Computed values

TaSeS in Cm, monoclinic by PET-MAD-S 1.6 (machine-learned potential) (remark: doubtful: it includes the strain energy of another functional's geometry) -> enthalpy of mixing ΔH_mix from the R-3m end members TaS2 and TaSe2 0.207 meV/atom